- the reaction Ni(Me-amd)* + H* → Ni* + HMe-amd* on Ni/Si-terminated NiSi(111), HMe-amd: N,N'-dimethylacetamidine, Me-amd: N,N'-dimethylacetamidinate: optB88-vdW//rev-vdW-DF2 (remark: the same calculation in rev-vdW-DF2 missed its lab check; the saddle is only one stage's, and another may be higher; DFT didn't follow the whole path) activation barrier with respect to the separately adsorbed reactants 1.58 eV
- the reaction MoNCl* + H* → MoN* + HCl* on Mo/N-terminated β-Mo2N(001): optB88-vdW//rev-vdW-DF2 (remark: the same calculation in rev-vdW-DF2 missed its lab check; probably too high; only an estimate, as no saddle converged) activation barrier with respect to the separately adsorbed reactants 4.14 eV
- reaction SiI* + H* → HI* + Si* on Si-terminated TaSi2(10-12): optB88-vdW//rev-vdW-DF2 (remark: the same calculation in rev-vdW-DF2 missed its lab check; the saddle is mainly another motion than the bond's breaking) activation barrier with respect to the separately adsorbed reactants 1.78 eV
- step SiCH3(ad) + H(ad) → CH4(ad) + Si(ad) on the Ni termination of δ-Ni2Si(100) in the b < a < c cell setting: optB88-vdW//rev-vdW-DF2 (remark: the same calculation in rev-vdW-DF2 missed its lab check) activation barrier with respect to the separately adsorbed reactants 2.05 eV
- H-transfer step HCOOH(ad) + hfac(ad) → HCOO(ad) + hfacH(ad) on the (111) facet of Cu, Hhfac: hexafluoroacetylacetone (enol), hfac: hexafluoroacetylacetonate: r2SCAN+rVV10//rev-vdW-DF2 (remark: the same calculation in rev-vdW-DF2 missed its lab check; the top lies below the separated reactants or products) activation barrier with respect to the separately adsorbed reactants -0.21 eV
- reaction Ru(CH2CHCHCH2)(PhEt)* + O* → Ru(cyclo[C(CHCH3)CHCHCHCHCH])(CH2CHCHCH2)* + OH* on Ru(0001), PhEt: ethylbenzene: rev-vdW-DF2 (remark: this method missed its lab check; the barrier may be too low, as DFT didn't follow the whole path) activation barrier with respect to the separately adsorbed reactants 1.60 eV
- *Al(CH3CH(CH2)CH3)3Br + *ScBr2 → *Al(CH3CH(CH2)CH3)2Br + *Sc(CH3CH(CH2)CH3)Br2 over Al3Sc(111) (Al/Sc-terminated): r2SCAN+rVV10//rev-vdW-DF2 (remark: the same calculation in rev-vdW-DF2 missed its lab check; the saddle is only one stage's, and another may be higher; DFT didn't follow the whole path) activation barrier with respect to the separately adsorbed reactants 0.65 eV
- reaction CH2CHCHCH2O* + O* → CH2CHCHCHO* + OH* on the Rh(211) surface: rev-vdW-DF2 (remark: this method missed its lab check) activation barrier with respect to the separately adsorbed reactants 1.27 eV
- Ta(NH2)F3(a) + H(a) → Ta(NH2)F2(a) + HF(a) on an ε-TaN(10-11) slab terminated by N atoms: r2SCAN+rVV10//rev-vdW-DF2 (remark: the same calculation in rev-vdW-DF2 missed its lab check; freeing the products takes more than this barrier; a reactant or product has no intact minimum) activation barrier with respect to the separately adsorbed reactants 2.99 eV
- reaction CCHCHCHC* + O* → CCHCHCC* + OH* on the Ir(211) surface: optB88-vdW//rev-vdW-DF2 (remark: the same calculation in rev-vdW-DF2 missed its lab check) activation barrier with respect to the separately adsorbed reactants 1.77 eV
- reaction Ru(EtCp)* + H* → Ru* + EtCpH* on Ru/Si-terminated CsCl-type RuSi(110), EtCpH: 1-ethylcyclopentadiene: optB88-vdW//rev-vdW-DF2 (remark: the same calculation in rev-vdW-DF2 missed its lab check; the saddle has no imaginary mode on a rigid slab; close to its periodic image, so may depend on the cell's size; the saddle is only one stage's, and another may be higher; the barrier may be too low, as DFT didn't follow the whole path; DFT didn't follow the whole path) activation barrier with respect to the separately adsorbed reactants 2.60 eV
- reaction CH2CH* + O* → CH2C* + OH* on the Mo(321) surface: optB88-vdW//rev-vdW-DF2 (remark: the same calculation in rev-vdW-DF2 missed its lab check) activation barrier with respect to the separately adsorbed reactants 1.19 eV
- Ti(C5H5)Cl3(ad) + AlH3(ad) → Ti(C5H5)Cl2(ad) + AlH3Cl(ad) on γ-TiAl(110) (Al-terminated): RPBE//rev-vdW-DF2 (remark: may include the slab's own magnetism; the path may rise further; only an estimate, as no saddle converged; further bonds break past the saddle) activation barrier with respect to the separately adsorbed reactants 0.40 eV
- TiCl4* + H* → TiCl3* + HCl* on Si-terminated C54-TiSi2(111): r2SCAN+rVV10//rev-vdW-DF2 (remark: the same calculation in rev-vdW-DF2 missed its lab check) activation barrier with respect to the separately adsorbed reactants 1.29 eV
- reaction CH3N(CH2)CHCN(CH3)CH3* + O* → CH3N(CH)CHCN(CH3)CH3* + OH* on the Co(0001) surface: rev-vdW-DF2 (remark: this method missed its lab check) activation barrier with respect to the separately adsorbed reactants 1.25 eV
- reaction MoH2Cp2* + H* → MoHCp2* + H2* on Si-terminated Mo3Si(110): r2SCAN+rVV10//rev-vdW-DF2 (remark: the same calculation in rev-vdW-DF2 missed its lab check) activation barrier with respect to the separately adsorbed reactants 0.27 eV
- Br* + Si2H6* → HBr* + SiH3SiH2* on Si-terminated NbSi2(10-12): optB88-vdW//rev-vdW-DF2 (remark: the same calculation in rev-vdW-DF2 missed its lab check) activation barrier with respect to the separately adsorbed reactants 1.52 eV
- step in which adsorbed AlH(CH3)2 and adsorbed CoCl2 react to give adsorbed AlH(CH3)2Cl and adsorbed CoCl on Al/Co-terminated CoAl(110): optB88-vdW//rev-vdW-DF2 (remark: the same calculation in rev-vdW-DF2 missed its lab check; the program warned about an electronic state; close to its periodic image, so may depend on the cell's size; only an estimate, as no saddle converged; further bonds break past the saddle) activation barrier with respect to the separately adsorbed reactants 0.19 eV
- reaction H2* + Br* → HBr* + H* on Si-terminated hexagonal MoSi2(10-11): rev-vdW-DF2 (remark: this method missed its lab check; the surface itself rearranges; DFT didn't follow the whole path) activation barrier with respect to the separately adsorbed reactants 1.25 eV
- the reaction Ti(CH3)I3* + H* → TiI3* + CH4* on Al-terminated Al3Ti(110): rev-vdW-DF2 (remark: this method missed its lab check; a lower path, on which other bonds change too, may exist) activation barrier with respect to the separately adsorbed reactants 1.14 eV
- the reaction Si3H8* + I* → SiH3SiH2SiH2* + HI* on Si-terminated TiSi(210) (axes b < c < a): RPBE//rev-vdW-DF2 (remark: an adsorbate has partly split) activation barrier with respect to the separately adsorbed reactants 1.22 eV
- Langmuir–Hinshelwood step Al(N(CH3)2)3* + TaF5* → Al(N(CH3)2)3F* + TaF4* on the Al-terminated Al3Ta(110) slab: RPBE//rev-vdW-DF2 (remark: the barrier may be too low, as DFT didn't follow the whole path) activation barrier with respect to the separately adsorbed reactants 0.74 eV
- reaction WOCl4* + Si* → WOCl3* + SiCl* on the W(110) surface: rev-vdW-DF2 (remark: this method missed its lab check; the barrier may be far too high, as the path may not begin at the reactant's lowest pose) activation barrier with respect to the separately adsorbed reactants 0.77 eV